HfS2 (P-3m1) with P on 1.04% of the S sites (3.1×10²⁰ cm⁻³), periodically doped bulk layered solid, neutral dopants, cell held at the pristine r2SCAN+rVV10 size and shape, no spin-orbit interaction by r2SCAN on r2SCAN+rVV10 geometries (remark: not checked against measurements) -> share of the conduction band edge on P 0.1 %, spin splitting of the conduction band edge (minority minus majority) 0.005 eV